We ran r2SCAN (CP2K, on a learned potential's structure, mesh ang: 28, transmission mesh ang: 130) on the S-doped Cu Σ17(410) grain boundary (tight substitutional site) and found that its RA product is 0.637 fΩ m².
When a-Ti0.62(Si,Ge)0.38/Si0.5Ge0.5 contact sample 3 with S incorporated on Ge site 3 (layer 3, neighbouring atoms: 1 Ti, 1 Ge, 2 Si) is calculated with a tunnelling model on HSE06 with spin–orbit coupling, the log10(ρc [Ω·cm²]) is -9.27.
We ran HSE06 with spin–orbit coupling on P for Si in plane 2 (site 1, with 4 Si as neighbours) at a contact of amorphous Co0.50Si0.50 on Si, sample 2 and found that its segregation energy with respect to a bulk site is -1.01 eV and its ΔΦ_Bn is -0.430 eV.
When boron replacing silicon at site 2, surrounded by 2 Ti, 3 Ge and 2 Si, in an amorphous Ti0.50(Si,Ge)0.50 film contacting Si0.5Ge0.5 (sample 1) is calculated with HSE06 with spin–orbit coupling, the segregation energy with respect to a bulk site is -0.76 eV and the ΔΦ_Bn is 0.168 eV.